Computed values

At the r2SCAN meta-GGA level, monoclinic indium gallium aluminum oxide (In2GaAlO6) (Cm, #8) shows a m_e* of 0.26 m_0.